Simulation summary

## NaCaSeCl (space group R3m)
PBEsol results
E_form: -1.8 eV/atom